DFT results

Compound; System; Method; Remark; Initial-state Si 2p binding energy shift due to the defect, for a single atom 0.0 Å from the defect centre [eV]; Initial-state ΔBE(Si 2p) due to the defect (avg. of 3 atoms, 2.3 Å from defect center) [eV]; Initial-state ΔBE(O 1s) due to the defect (avg. of 2 atoms, 3.3 Å from defect center) [eV]; Initial-state O 1s binding energy shift due to the defect, for a single atom 3.4 Å from the defect centre [eV]; Initial-state O 1s binding energy shift due to the defect, for a single atom 3.5 Å from the defect centre [eV]; Initial-state O 1s binding energy shift due to the defect, for a single atom 3.6 Å from the defect centre [eV]
SiO2-covered Si(110); "Si dangling bond (backed by three Si, a centre of the Pb family) (charge 0; spin moment 1 μB; 0.8 Å into the Si from the interface; nearest its centre are Si at 0.0 Å, Si at 2.3 Å and Si at 2.3 Å) in a stack"; PBEsol on HSE06 geometries; "atoms' shifts narrowly missed their lab check; one small model of the interface"; 0.26; 0.04; -0.01; 0.00; 0.03; 0.02